Simulation summary

crystal; space group; system; method; atomic volume [Å³/atom]
Mn2SiTe4; I-4; -; r2SCAN+rVV10; 30.6
TiGaN₂; No. 194; -; DFT (r2SCAN); 12.3
Mo₁₆GdO₄₄; No. 1; -; r2SCAN+U; 15.7
BiZnNa; No. 216; -; r2SCAN+rVV10; 24.6
GaZnLi₃S₄; No. 1; spin-restricted; DFT (r2SCAN); 18.8
Ni₄Ta₄Ba; No. 67; spin-restricted; DFT (r2SCAN); 20.8
AlGaZnO₄; No. 91; -; DFT (r2SCAN); 9.8
CuSi₃; No. 51; -; DFT (r2SCAN); 17.6
Zn₂HfMg; No. 143; -; DFT (r2SCAN); 17.5
Zn₉CuO₁₀; No. 1; -; r2SCAN+U+rVV10; 11.7
MoY₂N₃; No. 15; -; DFT (r2SCAN); 13.9
V₂RuTi₃NaO₁₄; No. 8; -; r2SCAN+U; 11.6
RuAu₂Se₂; No. 1; spin-restricted; r2SCAN+rVV10; 18.8
TiSn2; Fddd; -; DFT (r2SCAN); 22.4
Zr₃AlN₅; No. 14; -; r2SCAN+rVV10; 12.4
RhSr₂Se₃F; No. 12; -; DFT (r2SCAN); 23.6